DFT-r2SCAN run on 4H-SiC, C–H defect pair (Cᵢ–Hᵢ), 4H polytype, charge -1, C1 symmetry, local vibrational mode: the 2nd highest of 7 found about its light atoms, a bend or wag of H across its bond to C (remark: further local modes may be missing) finished: isotope shift of the harmonic wavenumber (¹³C in place of ¹²C at the defect's C) = -2.0 cm-1, isotope shift of the harmonic wavenumber (¹³C in place of ¹²C at a C 1.46 Å from the defect's C) = -3.2 cm-1
LAK on r²SCAN geometries run on amorphous form of InGaZnO₄, Ga atom (neighbours O at 1.86, 1.90, 1.91 and 1.94 Å; nearest metal Zn at 2.94 Å; 2.05 Å from the defect) at an O vacancy (charge +1; the missing O was bonded to 2 In and 2 Ga; nearest metals In at 2.0 Å, Ga at 2.1 Å, Ga at 2.3 Å, In at 2.6 Å and Zn at 2.9 Å) (remark: not checked against measurements; a learned potential made the glass; it may ionize in a larger cell; the isotropic part lacks core polarization; this form is never the stable one in HSE06) finished: isotropic ⁶⁹Ga hyperfine coupling = 258 MHz, principal ⁶⁹Ga hyperfine value (smallest in size) = 232 MHz, principal ⁶⁹Ga hyperfine value (middle in size) = 234 MHz, principal ⁶⁹Ga hyperfine value (largest in size) = 309 MHz
ωB97M-V//ωB97X-D3(BJ) run on the product complex of the gas-phase ligand exchange Cu(acac)2 + AlCl3 → Cu(acac)Cl + Al(acac)Cl2, doublet; acac: acetylacetonate (remark: not checked against measurements) finished: enthalpy at 298 K relative to the separated reactants = -181.2 kJ/mol
ωB97X-D3(BJ) run on vapor-phase ligand metathesis of CuI with Zn(C₂H₅)₂ giving Cu(C₂H₅) and Zn(C₂H₅)I finished: Cu-I distance (reacting bond in the first reactant) = 2.37 Å, Cu-I Mayer bond order (reacting bond in the first reactant) = 1.04, Hirshfeld charge on the Cu in the first reactant = 0.36 e, Zn-C distance (reacting bond in the second reactant) = 1.96 Å, Zn-C Mayer bond order (reacting bond in the second reactant) = 0.97, Hirshfeld charge on the Zn in the second reactant = 0.48 e
RPBE//rev-vdW-DF2 run on N(CH₃)₃ transfer from adsorbed AlH₃(N(CH₃)₃) to the Al-terminated RuAl(100) surface (leaving adsorbed AlH₃) (remark: this method puts whole depositions too far uphill) finished: reaction energy (each species adsorbed separately) = 0.17 eV
ωB97X-D3(BJ) run on gaseous GaMe2(OH2)⁻, singlet, in loosely held pieces, anion of: aquadimethylgallium finished: Hirshfeld charge on the Ga atom = -0.04 e
HSE06-D3(BJ)//r²SCAN+rVV10 run on amorphous SiO2 with 4.1 OH per nm², etch step (*O)2SiF2 + CH3F(g) → (*O)SiF3 + *OCH3 (CH3F breaking the Si-O back bond; once the site has reacted with 1 HF), at the Si that starts bonded to F at 1.57, F at 1.58, O at 1.60 and O at 1.61 Å, whose 1.61 Å bond breaks, 1.45 nm² cell (remark: r2SCAN+rVV10 missed its lab check on barriers; one patch of a glass that a learned potential made; one site of one small amorphous model; the surface is metastable, as it has a lower form) finished: activation barrier (from the adsorbed state) = 2.56 eV, transition-state energy (relative to the separated reactants) = 2.20 eV, reverse barrier = 2.60 eV, overall barrier (largest rise from any state to a later one) = 2.56 eV
r²SCAN-D4/SMD//B3LYP-D4 run on Ge-H oxidation of GeF₃-H by HO₂⁻(aq), 3 extra explicit H2O, [etchant] = 1 M, multistep oxidation, not the lowest path found (remark: this method missed its lab check; rough, as a constrained structure stands in for a saddle; ωB97M-V's barriers for Ge and SiGe are far above those from measured etch rates) finished: Gibbs energy barrier at 25 °C (largest rise from the reactants or any minimum reached first) = 79.9 kJ/mol
ωB97X-D3(BJ) run on gas-phase oxidative addition Rh(acac) + N2H4 → Rh(acac)(NH2)2, acac: acetylacetonate (remark: a ground state's spin is unsure) finished: reaction entropy at 298 K and 1 bar = -175.7 J/(mol K), zero-point contribution to the reaction enthalpy = -2.4 kJ/mol
LC-ωPBE-D3(BJ)/SMD//B3LYP-D4 run on reaction Si(OSiH₃)₂(OH)-OSiH₃ + HO₂⁻ (aq, Si-O cleavage, anion O-O bond kept, SiO₂ cluster model), microsolvated by 3 extra waters, 1 mol/L etchant, associative route (remark: this method missed its lab check) finished: Gibbs energy barrier at 25 °C (largest rise from the reactants or any minimum reached first) = 71.0 kJ/mol, log10 of the Eyring rate per bond in s⁻¹ (25 °C, 1 mol/L of etchant) = 0.4
HSE06 on r²SCAN geometries run on InP (space group F-43m), antiphase boundary on (110), after sliding sideways from the ideal structure, repeated every 29 Å (remark: not checked against measurements) finished: calculated band gap narrowing = 0.422 eV, valence band edge relative to the perfect crystal's = 0.420 eV, conduction band edge relative to the perfect crystal's = -0.002 eV, calculated band gap without the fault = 1.350 eV
r²SCAN on r²SCAN+rVV10 geometries run on O-covered Ir(111) (0.25 ML, fcc sites, 2×2), Zn atom (in C2H5Zn; bonded to C, and to 3 Ir of the surface) of reacted ZnEt2 (split into C2H5Zn (on Ir) and C2H5 (on Ir)), coverage 0.98 × 10¹⁴ cm⁻² (remark: other products may be lower) finished: Bader charge of Zn (ground state) = 0.68 e, Bader charge of Zn (with the core hole, counting its charge) = 1.07 e, adsorbate's gain of Bader electrons with the core hole (which overstates the charge transfer) = 0.64
r²SCAN+rVV10 run on hydroxylated monoclinic HfO2(-111), with 2.3 terminal OH and 2.3 bridging OH per nm², C atom (bonded to 3 H and C; one of 4 alike) of intact adsorbed Hf(NEtMe)4, coverage 0.76 per nm² finished: bond length C-H = 1.09 Å, bond length C-C = 1.52 Å, height above the adsorbate-free surface's top heavy atom = 2.7 Å
transition-state theory on HSE06-D3(BJ)//r²SCAN+rVV10 run on amorphous Al₂O₃ surface bearing 7.2 OH groups per nm², tetrakis(dimethylamido)hafnium adsorbed on a full inhibitor layer of acetic acid (bound by AcOH + OH* → C2H3O2* + H2O; 5.4 per nm²), A = 1.11 nm² per cell (remark: not checked against measurements; one patch of a glass that a learned potential made; the reference layer relaxed to a lower form; the slab has a lower form; with estimated vibrations) finished: log10 of the rate constant of molecular desorption in s⁻¹ (150 °C) = 12.7
HSE06 on r²SCAN geometries run on amorphous form of In₂O₃, O atom (bonded to 3 In; 1.80 Å from the defect) at interstitial H (charge +1; as a hydroxyl; nearest metals In at 2.6 Å, In at 2.6 Å, In at 2.9 Å, In at 3.0 Å and In at 3.2 Å) (remark: such values missed their lab check; a learned potential made the glass; the sign means little, as η is near 1) finished: quadrupole coupling C_Q of ¹⁷O = 2.65 MHz
rev-vdW-DF2 run on atomic I adlayer on W(110), in-plane cell area 1.14 nm² finished: work function (6.1 per nm²) = 4.14 eV, mean Bader charge per adsorbate (6.1 per nm²) = -0.36 e, work function (7.0 per nm²) = 4.10 eV, mean Bader charge per adsorbate (7.0 per nm²) = -0.36 e, work function (7.9 per nm²) = 4.21 eV, mean Bader charge per adsorbate (7.9 per nm²) = -0.34 e